Ba2NaOsO6 (Fm-3m), neutral Ba vacancy, 30-atom cell
functional: HSE06
total magnetization of the cell: 0.932 Bohr magnetons
maximum atom-resolved spin moment: 0.306 Bohr magnetons

IrO2 (P42/mnm), Cr substituting for Ir, 1 in 8
functional: r2SCAN
remark: doubtful
total magnetization of the cell: 0.641 Bohr magnetons
maximum atom-resolved spin moment: 2.158 Bohr magnetons

t-lanthanum niobate, Sr at the La position, substitution level 1/4
functional: PBE
remark: doubtful: it relaxed to a cell whose proportions differ from the given one's by over 8%
total magnetization of the cell: 0.999 Bohr magnetons
maximum atom-resolved spin moment: 0.069 Bohr magnetons

ordered In₀.₅Al₀.₅N (Cm), C at the N position (site 6 of 6), substitution level 1/18
functional: PBE
total magnetization of the cell: 0.999 Bohr magnetons
maximum atom-resolved spin moment: 0.231 Bohr magnetons

MgSiO3 (C2/m), Al substituting for Si, 16.7% Al
functional: PBE
total magnetization of the cell: 1 Bohr magnetons
maximum atom-resolved spin moment: 0.440 Bohr magnetons

Mg2CdZnO4 (P3m1), neutral Zn vacancy, 32-atom cell
functional: PBE
total magnetization of the cell: 1.999 Bohr magnetons
maximum atom-resolved spin moment: 0.359 Bohr magnetons

zinc aluminum selenide (Ama2), As at the Se position (next to 3 Al), x_As = 12.5%
functional: PBEsol0
remark: doubtful
total magnetization of the cell: 0.500 Bohr magnetons
maximum atom-resolved spin moment: 0.202 Bohr magnetons

silicon carbide (P6̄m2), neutral O interstitial defect, simulation box of 36 atoms
functional: rev-vdW-DF2
remark: doubtful: the moment doesn't fit the electron count, so bands are partly filled on this k-mesh
total magnetization of the cell: 0.754 Bohr magnetons
maximum atom-resolved spin moment: 0.113 Bohr magnetons

InGa₂Al₃As₆ (Pm), neutral As vacancy (site 5 of 6), simulation box of 24 atoms
functional: PBEsol
remark: doubtful
total magnetization of the cell: 0.157 Bohr magnetons
maximum atom-resolved spin moment: 0.012 Bohr magnetons

La₄Y₂O₉ (P1̄), neutral Y vacancy, simulation box of 30 atoms
functional: PBEsol
remark: doubtful
total magnetization of the cell: 2.999 Bohr magnetons
maximum atom-resolved spin moment: 0.455 Bohr magnetons

Ga₂AlP₂As (P3m1), Ge at the P position (next to 3 Al and 1 Ga), substitution level 1/8
functional: PBEsol
remark: doubtful
total magnetization of the cell: 0.000 Bohr magnetons
maximum atom-resolved spin moment: 0.000 Bohr magnetons

ordered BaHf₀.₅Zr₀.₅O₃ (P4/mmm), In at the Hf position, substitution level 1/4
functional: RPBE
remark: doubtful
total magnetization of the cell: 0.019 Bohr magnetons
maximum atom-resolved spin moment: 0.001 Bohr magnetons

NaAlSTe (Pmm2), As at the Te position, substitution level 1/8
functional: PBEsol
remark: doubtful
total magnetization of the cell: 0.332 Bohr magnetons
maximum atom-resolved spin moment: 0.086 Bohr magnetons

WMo3S4Se4 (P3m1), neutral Mo vacancy (site 1 of 3), 36-atom cell
functional: r2SCAN+D3(BJ)
remark: doubtful
total magnetization of the cell: 0.160 Bohr magnetons
maximum atom-resolved spin moment: 0.084 Bohr magnetons

ordered Zn₀.₂₅Cd₀.₇₅O (P4̄3m), neutral Zn vacancy, simulation box of 32 atoms
functional: PBE+D3(BJ)
remark: doubtful: the moment doesn't fit the electron count, so bands are partly filled on this k-mesh
total magnetization of the cell: 1.822 Bohr magnetons
maximum atom-resolved spin moment: 0.254 Bohr magnetons

rutile GeO2 (P42/mnm), neutral F interstitial, 24-atom cell
functional: LDA
total magnetization of the cell: 1 Bohr magnetons
maximum atom-resolved spin moment: 0.664 Bohr magnetons